Computed values

## InGaZnO4 in a low-density amorphous state at 4.75 g/cm³, O atom (bonded to 3 In; 3.45 Å from the defect) at interstitial H (charge -1; as H on metal; nearest metals Ga at 1.6 Å, In at 2.2 Å, Zn at 3.5 Å, Zn at 3.8 Å and In at 4.0 Å)
HSE06 on r2SCAN geometries results
remark: such values missed their lab check; a learned potential made the glass; usually not the lowest form at this charge
electric quadrupole coupling constant C_Q of the O-17 nucleus: 3.83 MHz

## amorphous In-Ga-Zn-O (In:Ga:Zn = 1:3:2), O atom (bonded to 1 In, 1 Ga and 2 Zn; 3.32 Å from the defect) at interstitial H (charge +1; as a hydroxyl; nearest metals Zn at 2.2 Å, Zn at 2.4 Å, Ga at 2.4 Å, Zn at 2.5 Å and Zn at 2.5 Å)
LAK on r2SCAN geometries results
remark: such values missed their lab check; a learned potential made the glass
electric quadrupole coupling constant C_Q of the O-17 nucleus: -3.04 MHz

## amorphous In-Ga-Zn oxide (In:Ga:Zn = 1:1:4), O atom (bonded to 1 In, 1 Ga and 2 Zn; 2.94 Å from the defect) at an O vacancy holding two H (charge 0; as two H on metals; the missing O was bonded to 1 Ga and 2 Zn; nearest metals Zn at 1.8 Å, Zn at 1.9 Å, Ga at 2.4 Å, Zn at 3.3 Å and Ga at 3.3 Å)
LAK on r2SCAN geometries results
remark: such values missed their lab check; a learned potential made the glass
electric quadrupole coupling constant C_Q of the O-17 nucleus: -3.44 MHz

## amorphous In-Ga-Zn-O (In:Ga:Zn = 1:4:1), O atom (bonded to 2 Ga and 1 Zn; 3.96 Å from the defect) at interstitial H (charge -1; as H on metal; nearest metals Ga at 1.6 Å, Ga at 2.5 Å, In at 2.7 Å, Ga at 2.9 Å and Ga at 3.4 Å)
HSE06 on r2SCAN geometries results
remark: such values missed their lab check; a learned potential made the glass; usually not the lowest form at this charge
electric quadrupole coupling constant C_Q of the O-17 nucleus: 4.90 MHz

## amorphous In-Ga-Zn oxide (In:Ga:Zn = 2:1:1), O atom (bonded to 1 In, 1 Ga and 1 Zn at 1.87 to 2.13 Å), defect-free, quenched sample 1
r2SCAN meta-GGA results
remark: such values missed their lab check; a learned potential made the glass
electric quadrupole coupling constant C_Q of the O-17 nucleus: 4.90 MHz
η (EFG): 0.26

## amorphous In-Ga-Zn-O (In:Ga:Zn = 2:2:1), O atom (bonded to 1 In and 2 Ga; 2.45 Å from the defect) at interstitial H (charge -1; as H on metal; nearest metals In at 1.7 Å, Ga at 2.5 Å, Ga at 2.6 Å, Zn at 3.2 Å and Ga at 3.3 Å)
r2SCAN meta-GGA results
remark: such values missed their lab check; a learned potential made the glass; usually not the lowest form at this charge; includes a lasting rearrangement of the glass
electric quadrupole coupling constant C_Q of the O-17 nucleus: 5.72 MHz
η (EFG): 0.25

## amorphous In-Ga-Zn-O (In:Ga:Zn = 2:1:2), O atom (bonded to 3 In and 1 Zn; 2.92 Å from the defect) at an O vacancy holding one H (charge -1; as H on metal; the missing O was bonded to 2 Ga and 1 Zn; nearest metals Zn at 1.7 Å, Ga at 1.8 Å, Ga at 2.6 Å, Zn at 2.9 Å and In at 3.2 Å)
LAK on r2SCAN geometries results
remark: such values missed their lab check; a learned potential made the glass; it may ionize in a larger cell; metals trap two of the electrons, and in HSE06 such forms are almost never as stable as charge +1; includes a lasting rearrangement of the glass
electric quadrupole coupling constant C_Q of the O-17 nucleus: 4.04 MHz

## amorphous In-Zn oxide (In:Zn = 1:3), O atom (bonded to 1 In and 3 Zn; 2.84 Å from the defect) at interstitial H (charge +1; as a hydroxyl; nearest metals Zn at 2.4 Å, Zn at 2.4 Å, Zn at 2.4 Å, In at 2.5 Å and In at 2.7 Å)
LAK on r2SCAN geometries results
remark: such values missed their lab check; a learned potential made the glass
electric quadrupole coupling constant C_Q of the O-17 nucleus: 1.70 MHz

## indium zinc oxide (amorphous, 1 In per 5 Zn), O atom (bonded to 4 Zn at 1.93 to 2.02 Å), sample 1, generated by quenching, no defect introduced
LAK on r2SCAN geometries results
remark: such values missed their lab check; a learned potential made the glass
electric quadrupole coupling constant C_Q of the O-17 nucleus: 1.95 MHz

## amorphous In-Ga-Zn-O (In:Ga:Zn = 10:1:1), O atom (bonded to 4 In; 3.74 Å from the defect) at interstitial H (charge -1; as a hydroxyl; nearest metals In at 2.6 Å, Ga at 2.6 Å, Ga at 2.8 Å, In at 2.8 Å and In at 3.1 Å)
r2SCAN meta-GGA results
remark: such values missed their lab check; a learned potential made the glass; it may ionize in a larger cell; metals trap two of the electrons, and in HSE06 such forms are almost never as stable as charge +1; includes a lasting rearrangement of the glass; the sign means little, as η is near 1
electric quadrupole coupling constant C_Q of the O-17 nucleus: -1.61 MHz
η (EFG): 1

## indium gallium oxide (amorphous, 3 In per 1 Ga), O atom (bonded to 3 In and 1 Ga; 3.20 Å from the defect) at an O vacancy (charge +2; the missing O was bonded to 3 In and 1 Ga; nearest metals In at 2.4 Å, In at 2.4 Å, In at 2.7 Å, Ga at 3.0 Å and Ga at 3.5 Å)
r2SCAN meta-GGA results
remark: such values missed their lab check; a learned potential made the glass; includes a lasting rearrangement of the glass
electric quadrupole coupling constant C_Q of the O-17 nucleus: -2.94 MHz
η (EFG): 0.68